Calculated properties

formula  space group  theory  formation energy [eV/atom]  experimental value
FeB-type zirconium monosilicide  -  PET-OMat-S (machine-learned potential)  -0.9  formation enthalpy = -37 kcal/mol (FeB type, 298 K)
wurtzite zinc monosulfide  P63mc  PET-MAD-S 1.6+D3(BJ) (machine-learned potential)  -1.1  ZnS (sphalerite, F-43m): formation enthalpy = -206 kJ/mol (298 K)